First-principles data

AgPb₂Nb₃O₁₀ [I4₁/amd] by r2SCAN => theoretical density 7.18 g/cm^3, decomposition energy ΔE_d (compound minus competing phases) 1 meV per atom, crystal binding energy relative to isolated atoms 5.81 eV/atom
Fe3Co4Si [Im-3m] by r2SCAN => theoretical density 7.96 g/cm^3, decomposition energy ΔE_d (compound minus competing phases) 23 meV per atom, crystal binding energy relative to isolated atoms 4.99 eV/atom, DOS at E_F 0.29 per eV per atom
CuAlGeSiP₄ [I-4] by r2SCAN => theoretical density 3.46 g/cm^3, decomposition energy ΔE_d (compound minus competing phases) 22 meV per atom, crystal binding energy relative to isolated atoms 4.02 eV/atom
Y2MgZrO6 [P21/c] by r2SCAN => theoretical density 5.30 g/cm^3, decomposition energy ΔE_d (compound minus competing phases) 51 meV per atom, crystal binding energy relative to isolated atoms 6.89 eV/atom